DFT results

| crystal | symmetry | method | mean Sn-site bond distance (CN = 11) [Å] |
|---|---|---|---|
| SnAu3Sb | No. 10 | DFT (PBEsol) | 3.180 |